Compound, Symmetry, System, Theory, Remark, Result
wet-etch step in which aqueous HF2⁻ breaks the Si-Ge bond of the SiGe cluster model Si(OH)F2-GeH3, -, "3 extra explicit H2O, [etchant] = 1 M, associative pathway", ωB97M-V/SMD//B3LYP-D4, this method missed its lab check, electronic energy of the fourth transition state relative to the separated reactants (H transfer) -49.2 kJ/mol; electronic energy of the fourth intermediate relative to the separated reactants (with the bond broken and a new group on the center) -60.4 kJ/mol; electronic energy of the fifth transition state relative to the separated reactants (H transfer) -58.2 kJ/mol; electronic energy of the product complex relative to the separated reactants -183.0 kJ/mol
TaN, P-6m2, "Cl trapped at a vacancy of N, Cl next to 6 Ta and 8 N, including the vacancy's formation, Cl taken from Cl2 gas, removed N referred to the pure element", RPBE on rescaled r2SCAN geometries, not checked against measurements, solution energy (without zero-point energy) 5.47 eV; solution energy (with zero-point energy from r2SCAN) 5.54 eV